Simulation summary

compound; symmetry; theory; result
Ba6H8S; R-3, no. 148; r2SCAN; "saturation magnetisation μ_0M_s 0.065 T; Fermi-level spin polarization 97 %"
Ge2As2Se5; P-3m1, no. 164; r²SCAN+rVV10; "Pugh's ratio B/G 1.62; longitudinal wave speed c_L 3.82 km s⁻¹; speed of sound (transverse waves) 2.22 km s⁻¹; Debye sound velocity v_D 2.46 km s⁻¹; θ_Debye 260 K; κ_L,min 0.58 W/m·K"